Simulation summary

Q: What does rev-vdW-DF2 give for the band of the Ge-H stretch of GeH2 bonded to Ge (the lower in wavenumber of 2 such; one mode per cell) at the reacting site after the step Ge2H6(g) → Ge2H5* + H* (at the two atoms of one dimer (bare Si and bare Ge)) on bare Si(001) slab with the (2×1) reconstruction (lateral cell size 2.4 nm²) (remark: the product may have lower forms)?
A: The harmonic vibrational wavenumber ν̃ is 1963 1/cm.

Q: What does DD-PBE0 on HSE06 geometries give for Cl on O's site next to Si on Al's site in alpha-Al2O3 (space group R-3c) (charge +1, spin 1/2, about C1 symmetry, nucleus: Cl with 3 Al at 2.12 to 2.23 Å and 1 Si at 2.38 Å, part of the defect, 2.38 Å from the atom with the most spin) (remark: this charge is never the stable one)?
A: The Voronoi atomic spin population ρ is 0.105 electrons.

Task: estimate the HSE06 result for the La–La complex (La_Hf–La_Hf) in HfSiO4 (hafnium silicate) (space group I4_1/amd, #141) (charge 0, spin 1, about C1 symmetry, nucleus: O with 1 Si at 1.60 Å, 1 Hf at 2.11 Å and 1 La at 2.52 Å, 7.0 Å from the atom with the most spin) (remark: the defect's images may have set the spin's place).
Answer: p-orbital spin population in the atom's PAW sphere 0.156 electrons

Task: estimate the harmonic transition-state theory on r²SCAN+rVV10//rev-vdW-DF2 result for the loss of one H atom from adsorbed SiH4 to the Ru(10-15) surface, leaving SiH3* and H*, at a silicon precoverage of 5.9 atoms per nm² (simulation cell of 1.35 nm² in the surface plane) (remark: the same calculation in rev-vdW-DF2 missed its lab check on clean surfaces' barriers; it may split as it lands; no saddle was found on the path).
Answer: base-10 logarithm of the forward reaction rate constant in s⁻¹ at 200 °C 12.6, base-10 logarithm of the forward reaction rate constant in s⁻¹ at 300 °C 12.7 and base-10 logarithm of the forward reaction rate constant in s⁻¹ at 400 °C 12.8

Task: estimate the PBEsol on HSE06 geometries result for Pt on Si's site in 3C-SiC (space group F-43m) (3C polytype, charge 0, spin 1, about Cs symmetry, nucleus: C with 3 Si at 1.84 to 1.88 Å and 1 Pt at 2.04 Å, 2.04 Å from the atom with the most spin, mean of 2 alike) (remark: the ground state is unsure).
Answer: ¹³C Fermi contact term a 3.68 MHz, dipolar ¹³C hyperfine coupling constant T (A∥ = a_iso + 2T) 6.12 MHz and Voronoi atomic spin population ρ 0.162 electrons

Q: What does HSE06 on r²SCAN+rVV10 geometries give for a free-standing (101) film of 8 cation layers cut from polar orthorhombic (Pca21) HfO2 (polar axis c, with 1 × (NH2⁻ added on the positive face and H⁺ added on the negative face) per 36 Å² cell) (remark: not checked against measurements; the bare film is only metastable; sensitive to the arrangement of H)?
A: The ionization energy shift with respect to the bare film (referenced to the bulk band edge, average of both faces) is -0.48 eV.

Task: estimate the rev-vdW-DF2 result for an ordered monolayer of the carboxylic acid C13H26O2 (R-COOH → RCOO* + ½ H2, R = dodecyl) on bare WC(0001), ending in W (areal density 3.9 nm⁻², 2-molecule supercell) (remark: not checked against measurements).
Answer: work function of the bare surface 5.16 eV

Q: What does r²SCAN ΔSCF give for a Ga atom (with a share of the trapped electrons; neighbours O at 1.91, 1.92 and 1.95 Å; nearest metal In at 2.82 Å; 2.52 Å from the defect) at an O vacancy holding one H (charge -1; as H on metal; the missing O was bonded to 2 In, 1 Ga and 1 Zn; nearest metals Zn at 2.0 Å, In at 2.2 Å, In at 2.3 Å, Ga at 2.5 Å and Ga at 3.3 Å) in amorphous In-Ga-Zn-O (In:Ga:Zn = 4:1:1) (remark: not checked against measurements; a learned potential made the glass; it may ionize in a larger cell; metals trap two of the electrons, and in HSE06 such forms are almost never as stable as charge +1; without the cell's charged background, about 0.2 eV higher per unit of positive charge)?
A: The Ga 2p binding energy relative to the average for gallium in the defect-free film is -0.59 eV.

Q: What does r²SCAN with semicore states give for an O atom (bonded to 2 Ga and 1 Zn at 1.81 to 2.04 Å) in amorphous Ga-Zn-O with Ga:Zn = 2:1 (pristine, quenched model 7) (remark: such values missed their lab check; a learned potential made the glass)?
A: The C_Q(¹⁷O) is 5.53 MHz.

Q: What does r²SCAN+rVV10 give for Zr-doped wurtzite Zn0.67Mg0.33O with Zr on 2.08% of cation sites and charge-compensating vacancies on 2.08% of cation sites (zero pressure, single Zn30Mg16ZrO48 SQS realization, lowest switching path found with all atoms free to move independently, 48 f.u.) (remark: not checked against measurements)?
A: The barrier height for polarization switching is 23.5 meV per formula unit.

Q: What does r²SCAN give for the Sc–vacancy complex (Sc_Al–v_Al) in AlN (aluminum nitride) (M_tot = 1 μ_B at q = -2, M_tot = 0 μ_B at q = -3, metastable state at q = -2) (remark: such values missed their lab check)?
A: The emission bandwidth at 0 K for electron capture by a center of charge -2 is 0.51 eV and the PL band width W(0 K) for hole capture by the -3 state is 0.40 eV.

Task: estimate the r²SCAN on HSE06 geometries result for F on O's site next to Y on Ge's site in alpha-quartz GeO2 (space group P3121) (charge -1, spin 1/2, about C1 symmetry, nucleus: Ge with 3 O at 1.77 to 1.79 Å, with the most spin) (remark: this charge is never the stable one).
Answer: CQ(⁷³Ge) 22.6 MHz and Voronoi atomic spin population ρ 0.453 electrons

Task: estimate the r²SCAN+rVV10 result for the reaction O-Ti(C5Me5)(OMe)2* + O3 → O-Ti(OMe)2(C5Me5O3)* (oxidant's insertion; following O-H* + Ti(C5Me5)(OMe)3 → O-Ti(C5Me5)(OMe)2* + MeOH; the grafted Ti is bonded to one O of the surface) on hydroxylated α-cristobalite SiO2(101) with 4.9 single silanols per nm² (1.63 nm² slab cell) (remark: not checked against measurements; one determinant describes ozone poorly).
Answer: forward reaction barrier from the adsorbed state 0.34 eV, transition-state energy relative to the separated reactants -0.09 eV and activation energy for the back reaction 0.88 eV

Q: What does LAK on r²SCAN geometries give for InGaZnO4 (R3m) with W on 4% of the In sites (4.9×10²⁰ cm⁻³) (crystal with Ga and Zn in separate layers, periodic array of neutral dopants, at the undoped r2SCAN lattice, site symmetry 3m, no spin-orbit coupling) (remark: not checked against measurements; dopant states pin the Fermi level, so the carrier count is an estimate)?
A: The W share of the CB edge is 6.4 % and the energy of the minority-spin conduction band edge relative to the majority-spin edge is 0.049 eV.

Q: What does r²SCAN give for a Ga atom (with a share of the trapped electrons; neighbours O at 1.87, 1.88 and 1.93 Å; nearest metal Zn at 2.46 Å; 1.42 Å from the defect) at an O vacancy (charge 0; the missing O was bonded to 1 In, 1 Ga and 1 Zn; nearest metals Ga at 1.4 Å, Zn at 1.6 Å, In at 2.1 Å, Zn at 3.3 Å and Zn at 3.4 Å) in amorphous In-Ga-Zn-O (In:Ga:Zn = 5:1:3) (remark: not checked against measurements; a learned potential made the glass; with the core hole its sign may differ)?
A: The Ga 1s binding energy shift in the initial-state approximation, relative to the Ga mean in the pristine film is -0.05 eV and the initial-state ΔBE(Ga 1s) vs. the same atom without the defect is 0.38 eV.

Task: estimate the HSE06 ΔSCF on r²SCAN geometries result for a Ti substitutional on W (Ti_W) in 2H-tungsten disulfide (2H polytype, at the measured lattice, charge 0, atom: W with 6 S at 2.39 to 2.40 Å, 3.2 Å from the defect) (remark: such values missed their lab check, which had only other elements).
Answer: W 4f core-level shift relative to the perfect crystal -0.29 eV

Q: What does ωB97M-V/SMD//B3LYP-D4 give for water-induced Si–O bond scission in aqueous Si(OSiH3)(OH)2-OSiH3 (a molecular model of SiO2) (2 additional explicit water molecules, pure water, associative mechanism) (remark: this method missed its lab check)?
A: The relative Gibbs energy of the pre-reactive complex (25 °C, separated reactants as zero) is 15.9 kJ mol⁻¹, the ΔG_TS1 relative to the sum of the isolated reactants (Si–O bond making, T = 25 °C) is 58.4 kJ mol⁻¹, the free energy of intermediate 1 (adduct) at 25 °C with respect to the separated reactants is 56.0 kJ mol⁻¹, the Gibbs energy ΔG of the 2nd intermediate (addition complex) relative to the infinitely separated reactants at 25 °C is 90.6 kJ mol⁻¹ and the relative Gibbs energy of the post-reaction complex (25 °C, separated reactants as zero) is 30.6 kJ mol⁻¹.

Q: What does detailed balance with unit sticking on RPBE//rev-vdW-DF2 give for CH3CH2NCH2(ads) on Ni2Al3(10-11) with Al termination (remark: the same calculation in rev-vdW-DF2 missed its lab check on binding energies)?
A: The lg(k_des/s⁻¹) at T = 200 °C is 0.6, the lg(k_des/s⁻¹) at T = 300 °C is 3.6 and the lg(k_des/s⁻¹) at T = 400 °C is 5.7.

Q: What does LAK on r²SCAN geometries give for an O atom (bonded to 3 In; 2.99 Å from the defect) at interstitial H (charge -1; as a hydroxyl; nearest metals In at 2.7 Å, In at 2.7 Å, In at 2.9 Å, In at 3.3 Å and In at 3.3 Å) in amorphous In-Zn-O with In:Zn = 5:1 (remark: such values missed their lab check; a learned potential made the glass; metals trap two of the electrons, and in HSE06 such forms are almost never as stable as charge +1; includes a lasting rearrangement of the glass)?
A: The C_Q(¹⁷O) is 3.27 MHz.

Q: What does HSE06-D3(BJ)//r²SCAN+rVV10 give for a neutral Pb atom on Ge's site in Cl-covered Ge(001)-2×1 (1.28 nm² cell) (remark: r2SCAN+rVV10 missed its lab check)?
A: The segregation energy from the ninth to the sixth atomic layer, negative if favourable is -0.01 eV.

Q: What does r²SCAN+rVV10//rev-vdW-DF2 give for the loss of one H atom from adsorbed CH2C(O)CHCHCHCH to the Pt(111) surface, leaving CH2C(O)CHCHCHC* and H* (remark: the same calculation in rev-vdW-DF2 missed its lab check)?
A: The activation energy from the adsorbed reactant is 0.64 eV.

Q: What does rev-vdW-DF2 give for cleavage of Si2Cl6* into SiCl2SiCl3* + Cl* on a NiSi2(111) slab terminated by Si and pre-covered by 5.2 CH2CHCH2 per nm² (simulation cell of 1.15 nm² in the surface plane) (remark: this method missed its lab check on clean surfaces' barriers; the layer has a lower arrangement that the search missed; the surface itself rearranges; the search may have missed a lower arrangement of the layer; the barrier may be too low, as DFT didn't follow the whole path)?
A: The transition-state energy relative to the gas-phase reactant is 1.47 eV.

Q: What does optB86b-vdW on r²SCAN geometries give for vacancy-mediated migration of Rh in AlN2Ti (space group I4_1/amd, #141) (ordered alloy, substitutional on the N site, paired with a N vacancy) (remark: the same calculation in r2SCAN missed its lab check)?
A: The diffusion activation energy at constant vacancy concentration is 2.63 eV.

Task: estimate the PBE0-D3(BJ)//ωB97X-D3(BJ) result for the reactant complex of the gas-phase protolysis Ir(CH2CHCHCH2)Cp + HCOOH → Ir(CH2CHCHCH2)(HCOO) + CpH (spin multiplicity 1) (remark: not checked against measurements).
Answer: relative enthalpy at 298 K (vs. separated reactants) -40.1 kJ mol⁻¹